Simulation summary

| formula | symmetry | functional | net spin moment [Bohr magnetons per atom] |
|---|---|---|---|
| Pd2TeS | P-4m2 | r2SCAN | 0.00 |